Task: estimate the rVV10 result for Pb2SnSe4 in Cm (remark: doubtful: the cell and its end members may not have kept one structure).
Answer: mixing energy relative to Sn3Se4 and Pb3Se4 in the R-3m structure 14.32 meV atom⁻¹